- Pb2Zn3STe4 (R3m), on the lattice of Cd2Zn3STe4: DFT-LDA computed smallest direct gap 0.681 eV
- C4H5IN2O (P-1), at 4 GPa: PBEsol+D3 computed smallest direct gap 3.350 eV
- GeTiO3 (P4mm), on the lattice of GeZrO3: optB88-vdW computed smallest direct gap 2.668 eV
- B20 cobalt monosilicide (P213), -1.5% biaxial strain in the (110) plane: B3LYP computed smallest direct gap 0.606 eV
- Li2O (Pnma), -1.5% biaxial strain in the (100) plane: MN15 computed smallest direct gap 9.686 eV
- Cd2SeTe (P3m1), +4.5% shear strain between [0001] and [11-20]: DFT-LDA (remark: doubtful: the gap is so narrow that the bands may be crossed or inverted) computed smallest direct gap 0.070 eV
- hexagonal lanthanum(III) oxide (P-3m1): PBEsol+D3(BJ) computed smallest direct gap 3.862 eV [experimental value: La2O3 (C-form, Ia-3): optical gap = 5.6 eV (film, onset of strong absorption, UV absorption edge)]
- Au2ZnSiSe4 (Pmn21), -3% uniaxial strain along [001]: HSE computed smallest direct gap 1.816 eV
- KFeAlH6 (P312): evGW0@PBEsol computed smallest direct gap 2.397 eV
- HfZrSe2Te2 (P-3m1), +1% biaxial strain in the (0001) plane: HSE06+D3(BJ) computed smallest direct gap 1.006 eV
- Li2Ga2Se3S (Fmm2): HSE computed smallest direct gap 2.894 eV
- Na2CdSiSe4 (I-42m): HSE computed smallest direct gap 2.612 eV, hole mass (harmonic mean over directions) 1.071 m_e
- In2Al3P5 (R3m), +1% biaxial strain in the (0001) plane: TPSS computed smallest direct gap 1.760 eV
- Fe4Sb4Se3S (P1), at 5 GPa: HSE computed smallest direct gap 1.588 eV
- PbTaNO2 (Imma): r²SCAN computed smallest direct gap 1.272 eV
- 2H delafossite copper(I) aluminate, +2.4% uniaxial strain along [11-20]: QSGW computed smallest direct gap 4.921 eV